Formula & Symmetry & System & Method & Remark & Result \\
\hline
SrCa$_{5}$O$_{6}$ & C2/m, monoclinic & - & HSE06 & - & lattice constant a 5.956 Å; lattice constant b 10.32 Å; lattice constant c 5.951 Å; density 3.700 g/cm³; mean distance to the nearest neighbour 2.380 Å; β of the conventional cell 109.5 ° \\
YNi4Ga6 & P-6m2 & neutral Ni vacancy (8-fold site), 33-atom cell, from the pure elements & HSE06 & doubtful: it includes the strain energy of another functional's geometry & formation energy 1.28 eV \\
CaY$_{2}$Au$_{3}$ & P4/mmm, tetragonal & (101)-oriented surface, 10.1 Å film & r2SCAN+SOC & - & surface energy 1.22 J/m² \\
ordered In$_{0.2}$Al$_{0.8}$P$_{0.6}$Sb$_{0.4}$ & R3m, rhombohedral & - & PBEsol & - & formation energy -0.27 eV per atom \\
Nb$_{6}$WRh & I4/mmm, tetragonal & (100)-oriented surface, 11.4 Å film & rev-vdW-DF2 & - & work function 4.74 eV \\
beryllium diphosphide (BeP$_{2}$) & P2$_{1}$/c, monoclinic & (100)-oriented surface, 7.9 Å film & r2SCAN & - & electron affinity 3.94 eV \\
Y$_{3}$CuAg$_{2}$ & P4/mmm, tetragonal & - & AM05 & doubtful & density of states within about 0.4 eV of the Fermi level 0.818 states/eV per atom \\
Sr2CaZn3Sn4 & P-4m2 & neutral Sn vacancy (site 1 of 3), 30-atom cell & r2SCAN & - & mean outward shift of the defect site's first shell of neighbours 0.040 Å; largest shift of a host atom 0.116 Å \\
Mg$_{3}$CdZn$_{3}$O$_{7}$ & R3m, rhombohedral & neutral magnesium vacancy (site 1 of 3), 42-atom cell, from the pure elements & PBEsol & - & formation energy 8.35 eV \\
BaIr$_{2}$BAs & I4mm, tetragonal & - & HSE06 & - & calculated band gap 0.00 eV \\
CoPd$_{5}$ & R32, rhombohedral & cobalt-site iridium, 1 in 4 & HISS & - & density of states within about 0.4 eV of the Fermi level 0.453 states/eV per atom; spin polarisation near the Fermi level -57.14 %; net spin moment of the cell 15.16 μB; largest spin moment on one atom 2.702 μB \\
Hf$_{2}$SnSe$_{4}$Te$_{2}$ & P3m1, trigonal & hafnium-site tantalum (next to 6 Se), 1 in 8 & r2SCAN & - & density of states within about 0.4 eV of the Fermi level 0.257 states/eV per atom \\
CeAgSi$_{2}$ & Cmcm, orthorhombic & (001)-oriented surface, 8.3 Å film & HSE06 & doubtful: it includes the strain energy of another functional's geometry & surface energy 1.20 J/m² \\
ZnAl & P4/mmm, tetragonal & zinc-site cadmium, 1 in 16 & r2SCAN & - & lattice constant a 2.814 Å; lattice constant c 3.936 Å; mean distance from the doped site to its 12 nearest neighbours 2.861 Å; change in volume per atom 1.700 % \\
Fe$_{3}$Co$_{2}$Ni & P3m1, trigonal & - & PET-OMat-S (machine-learned potential) & not the ground state & volume 10.9 Å³ per atom \\
YZn2Ga2 & I4/mmm & (100) surface, 6.1 Å film & HSE06 & - & calculated band gap 0.00 eV \\
Mg$_{4}$LaCePtCu & Amm2, orthorhombic & - & LDA & - & net magnetic moment 0.08 μB per atom \\
ordered Hg$_{0.25}$Zn$_{0.75}$S$_{0.75}$Se$_{0.25}$ & P3m1, trigonal & mercury-site silver (next to 4 S), 12.5% Ag & r2SCAN & doubtful: the moment doesn't fit the electron count, so bands are partly filled on this k-mesh & net spin moment of the cell 0.556 μB; largest spin moment on one atom 0.087 μB \\
NaAgIn$_{2}$Te$_{4}$ & I$\bar{4}$2m, tetragonal & (100)-oriented surface, 12.8 Å film & r2SCAN+rVV10 & - & electron affinity 4.22 eV \\
In$_{3}$Au$_{4}$Sb$_{3}$Bi$_{2}$ & Cm, monoclinic & - & SOGGA11 & - & density of states within about 0.4 eV of the Fermi level 0.352 states/eV per atom \\
Cs$_{2}$FeF$_{6}$ & P$\bar{3}$m1, trigonal & (11$\bar{2}$0)-oriented surface, 12.2 Å film & r2SCAN & - & electron affinity 5.85 eV \\
TaMo$_{3}$Se$_{4}$S$_{2}$Te$_{2}$ & Cm, monoclinic & - & HSE06+D3(BJ) & doubtful: it includes the strain energy of another functional's geometry & energy of mixing from TaMo3Se6Te2 and TaMo3S6Te2 in the Cm structure 1.722 meV/atom \\
CaGa2Sn & Pnma & (100) surface, 10.7 Å film & r2SCAN+D3(BJ) & doubtful & density of states within about 0.2 eV of the Fermi level 0.307 states/eV per atom \\
TiAl$_{2}$ & I4/mmm, tetragonal & - & WC & - & density of states within about 0.4 eV of the Fermi level 0.657 states/eV per atom \\